Calculated properties

The (001) surface of potassium lithium copper bromide KLiCu2Br4 (space group I222) (8.3 Å film) was studied in HSE12s, where its ionization potential equals 6.71 eV.
Within MS-PBEl, the (110) surface of Sr-Ca-Zn compound Sr5CaZn4 (space group P4/mmm) (10.9 Å film) is found to have a work function of 2.62 eV.
The (010) surface of lithium thallium bromide Li3Tl2Br5 (space group C2/m) (8.3 Å film) was studied in GAM (remark: doubtful: it includes the strain energy of another functional's geometry), where its surface energy equals 0.16 J/m2.
Within r2SCAN, the (001) surface of Ag-Cu compound Ag4Cu (space group C2/c) (9.2 Å film) is found to have a surface energy of 0.96 J/m2.
Within r2SCAN+D3(BJ), Al2InGaSe2S2 (space group Cm) (remark: doubtful) is found to have an electron effective mass of 0.56 m_e.
Within PBEsol, Cr16Si2Al9 (space group C2/m) (close pair) is found to have a density of states within about 0.4 eV of the Fermi level of 0.735 states/eV per atom and an interaction energy of the pair (negative for attraction) of 0.121 eV.
the manganese germanide Mn3Ge (space group P6_3/mmc) was studied in r2SCAN, where its magnetic moment equals 1.39 μB/atom. In the lab, Mn3Ge (D0_22, I4/mmm) shows a saturation moment per atom of 0.23 μB (298 K, composition Mn3.4Ge).
Zn substituting for B in InAl2BP4 (space group Amm2) (1 in 4) was studied in r2SCAN, where its lattice constant a equals 3.793 Å, its lattice constant b equals 7.711 Å, its lattice constant c equals 10.86 Å, its mean distance from the doped site to its 4 nearest neighbours equals 2.443 Å and its change in volume per atom equals 1.962 %.
Within v2-sregTM, Sc8C3Se4O (space group R-3m) is found to have a density of states within about 0.4 eV of the Fermi level of 0.288 states/eV per atom.
Within HSE06, RaS2 (space group C2/c) is found to have a calculated widest gap near the Fermi level of 2.869 eV and a calculated gap between filled and empty levels of 2.869 eV.
A (100) surface slab of Ba2OHI (about 12 Å thick (on the ordered crystal's own axes), with Sr for the outermost Ba) was studied in PBEsol, where its ionization potential equals 4.98 eV.
the Hf-Zr-Ti-Ag compound Hf3ZrTi2Ag6 (space group Cmm2) was studied in r2SCAN, where its bulk modulus equals 124 GPa.
Within sX-LDA, indium sulfide (In2S3) (space group R-3c) is found to have a calculated band gap of 1.02 eV. Measurements on In2S3 (β, I41/amd) find a band gap of 2.1 eV (indirect).
Within r2SCAN, the (10-10) surface of Sr-Pt-Zn compound Sr2Pt3Zn6 (space group P-62m) (20.0 Å film) is found to have a surface energy of 0.95 J/m2.
The (100) surface of yttrium rhodium silicide Y2RhSi2 (space group P4/mbm) (6.5 Å film) was studied in PET-MAD-S 1.6 (machine-learned potential), where its surface energy equals 1.59 J/m2.
Within HSE06, the (010) surface of TiNb2Mo3 (space group Amm2) (11.4 Å film) is found to have a density of states within about 0.2 eV of the Fermi level of 0.860 states/eV per atom.
Ti4FeZn (space group P4/mmm) was studied in r2SCAN (remark: doubtful: it includes the strain energy of another functional's geometry), where its formation energy equals -0.15 eV/atom.
Within r2SCAN+D3(BJ), a neutral Bi vacancy (next to 1 Se and 5 Te) in Bi3Sb3Se2Te7 (space group P1) (30-atom cell) is found to have a calculated widest gap near the Fermi level of 0.377 eV and a calculated gap between filled and empty levels of 0.000 eV.
Within HSEsol, a (010) film of Al2Si2O7 (about 12 Å thick (on the ordered crystal's own axes), with Ga for the outermost Al) is found to have a calculated band gap of 5.77 eV.
A neutral Si-on-C antisite (Si_C) (next to 1 Si and 3 Ti) in TiSi2C3 (space group P3m1) (54-atom cell, from the pure elements) was studied in HSE06 (remark: doubtful: it includes the strain energy of another functional's geometry), where its formation energy equals 4.08 eV.
Within MS2, Sn substituting for Ir in Cr3Ir (space group Pm-3n) (12.5% Sn) is found to have a density of states within about 0.4 eV of the Fermi level of 1.202 states/eV per atom.
CoNi4Cu2 (space group C2/m) was studied in PBEsol, where its density of states within about 0.4 eV of the Fermi level equals 1.198 states/eV per atom, its spin polarisation near the Fermi level equals -56.79 %, its largest spin moment on one atom equals 1.710 μB and its energy of mixing from Co5Cu2 and Ni5Cu2 in the C2/m structure equals -4.180 meV/atom.
Within r2SCAN+SOC, the hafnium vanadium carbide Hf4VC5 (space group I4/mmm) is found to have a calculated band gap of 0.00 eV.
The (001) surface of chromium cobalt phosphide CrCoP (space group Pnma) (6.6 Å film) was studied in PBEsol+DMFT, where its largest lasting moment of a d shell in the paramagnet equals 3.447 μB and its largest instantaneous moment of a d shell equals 3.701 μB.